DFT results

formula  symmetry  system  functional  formation enthalpy [eV per atom]  experiment
Cu2GaBO4  I-4  -  DFT (r2SCAN)  -1.5  -
CuAu2NbTe4  P-42m  -  r2SCAN+rVV10  -0.3  -
Cu5O2(AsO4)2  P-1  -  hybrid DFT (HSE06)  -1.0  -
arsenic pentafluoride  P6_3/mmc  -  r2SCAN+rVV10  -2.2  -
Gd2Ni8P  Amm2  -  DFT (r2SCAN)  -0.5  -
Th4P3S  R-3m  -  DFT (r2SCAN)  -1.8  -
SrZn2N2  P-3m1  -  hybrid DFT (HSE06)  -0.3  -
Li2MgH4  Pbam  -  DFT (r2SCAN)  -0.4  -
TlV2Te4  C2/m  -  r2SCAN+rVV10  -0.5  -
NdNiAl4  Cmcm  -  DFT (r2SCAN)  -0.6  -
NaBaP3O9·3H2O  P-1  -  r2SCAN0  -2.0  -
Zr2Fe3Si  P6_3/mmc  -  DFT (r2SCAN)  -0.5  -
rock salt barium telluride  Fm-3m  -  DFT (r2SCAN)  -2.1  formation enthalpy -266 kJ/mol (NaCl type (B1), 298 K)
CePdPtGe2  P4/nmm  -  DFT (r2SCAN)  -1.0  -
HfCrSi  Pnma  no spin  DFT (r2SCAN)  -0.5  -
Ag2MgSiSe4  I-4  -  r2SCAN+rVV10  -0.6  -
Cu4P3Se4  P-1  -  DFT (r2SCAN)  -0.2  -
Ca6Co3RuO12  R32  -  r2SCAN+U  -2.4  -
CuSbS  Pnma  -  r2SCAN+rVV10  -0.2  -
Bi2SeS2  R-3m  -  rev-vdW-DF2  -0.4  -
lead polonide  Fm-3m  -  r2SCAN+rVV10  -0.3  -
KScTe2  R-3m  -  DFT (r2SCAN)  -1.5  -
rock salt titanium mononitride  -  -  DFT (r2SCAN)  -2.0  formation enthalpy -80.5 kcal/mol (face-centred cubic)
Fe3(SO4)4·2H2O  P2_1/c  -  r2SCAN+U  -1.5  -
AgFe2Mo3O12  P-1  -  r2SCAN+U  -1.7  -
SrCa3Mg4Si8O24  P2  -  DFT (r2SCAN)  -3.2  -
cadmium germanium phosphide chalcopyrite  -  -  DFT (r2SCAN)  -0.2  formation enthalpy -97.2 kJ/mol
NiOsO4  Cmmm  -  DFT (r2SCAN)  -1.2  -
SrAlSiN3  P21  -  DFT (r2SCAN)  -1.5  -
vanadium monotelluride  Pmmn  no spin  r2SCAN+rVV10  -0.3  -
alpha-antimony tritelluride  -  -  rev-vdW-DF2  -0.1  formation enthalpy -56.5 kJ/mol, or -0.117 eV/atom (rhombohedral, 298 K)
LaVOTe2  C2/m  -  r2SCAN+rVV10  -1.9  -